* a-InGaZnO₄, O atom (bonded to 3 In and 1 Ga; 3.82 Å from the defect) at interstitial H (charge +1; as a hydroxyl; nearest metals Zn at 2.2 Å, Ga at 2.3 Å, In at 2.4 Å, In at 2.6 Å and Zn at 2.7 Å): DFT-r2SCAN (remark: such values missed their lab check; a learned potential made the glass; the sign means little, as η is near 1) C_Q(¹⁷O) 1.13 MHz, EFG tensor asymmetry 0.90